Crystal  System  Theory  Remark  Minimum He projectile energy E_min for the threshold recoil [eV]  Minimum Ne projectile energy E_min for the threshold recoil [eV]  Minimum Ar projectile energy E_min for the threshold recoil [eV]  Minimum Kr projectile energy E_min for the threshold recoil [eV]  Minimum Xe projectile energy E_min for the threshold recoil [eV]  Minimum incident electron energy to transfer the threshold recoil energy [keV]
hydrogen-terminated silicon (100)-(2×1) with singly capped dimer atoms, modified by adding 1.7 × 10¹⁴ cm⁻² of HF  recoil ejection of F from the surface, momentum imparted along the outward normal to F lying 0.13 Å below the uppermost atom and held to the surface by 1 F-Si bond, 1.18 nm² surface cell at 0 K  r2SCAN molecular dynamics  this method missed its lab check on differences between elements' cohesive energies; from the kinematics of one elastic head-on hit from behind, so not a sputtering threshold  13.4  7.69  8.79  12.7  17.4  62.7